Computed values

monoclinic MgCdSSe (Pm)
functional: mBEEF
electron effective mass: 0.23 m0

NaCu3V4O12 (Im-3), Cd substituting for Cu, 1 in 6
functional: SG4
remark: doubtful: the cells may differ in a second way, such as a distortion that only some of them made, so their differences needn't come from the stated change
electronic density of states near the Fermi level (within about 0.4 eV): 0.318 states/eV per atom